We ran r²SCAN on Sn2GeSiO8 (space group Pmmm) (-1% biaxial strain in the (100) plane) and found that its hole effective mass (harmonic mean over directions) is 1.580 m₀, its strain energy per atom is 2.737 meV per atom and its average of the two in-plane principal stresses (tension taken as positive) is -3.882 GPa. When SnZnO2 (space group P21/m) is calculated with rSCAN (remark: doubtful), the hole effective mass (harmonic mean over directions) is 1.170 m₀. When CdSnO₂ (space group P4mm, #99) is calculated with rev-vdW-DF2, the hole effective mass (harmonic mean over directions) is 0.725 m₀. When ZnTlGaO₄ (space group R3m, #160) (+2% uniaxial strain along [11-20]) is calculated with GGA-PBE (remark: doubtful), the hole effective mass (harmonic mean over directions) is 1.982 m₀. When Y₂In₃GaN₆ (space group Cm, #8) is calculated with r²SCAN, the hole effective mass (harmonic mean over directions) is 1.512 m₀. When Pb₂FeH₆ (space group Fm-3m, #225) is calculated with LDA (VWN) (remark: doubtful), the hole effective mass (harmonic mean over directions) is 4.137 m₀. We ran GGA-PBEsol on Y2Sc2AlN5 (space group Cm) (-3.6% uniaxial strain along [100], other dimensions held) (remark: doubtful: the gap is so narrow that the bands may be inverted) and found that its hole effective mass (harmonic mean over directions) is 0.472 m₀. We ran SCAN on PbAl2ZrO6 (space group R32) (on the lattice of BaAl2ZrO6) and found that its hole effective mass (harmonic mean over directions) is 1.396 m₀. When a sheet of Ge2SSe (-1% biaxial strain in its plane) is calculated with GGA-PBE, the hole effective mass (harmonic mean over directions) is 0.140 m₀. We ran DFT-LDA on NaSbF₄ (space group R-3m, #166) (remark: doubtful) and found that its hole effective mass (harmonic mean over directions) is 2.953 m₀. When AgCu₂Al₃O₆ (space group C2/m, #12) (-1% biaxial strain in the (001) plane) is calculated with revPBE+D3(BJ), the hole effective mass (harmonic mean over directions) is 1.432 m₀. When ordered NaCl₀.₇₅Br₀.₂₅ (space group I4/mmm, #139) is calculated with GGA-PBE, the hole effective mass (harmonic mean over directions) is 1.784 m₀, the modulus of rigidity (Hill average) is 13.60 GPa, the Young's modulus (Voigt–Reuss–Hill average) is 34.09 GPa, the c11 is 45.95 GPa and the c12 is 11.37 GPa.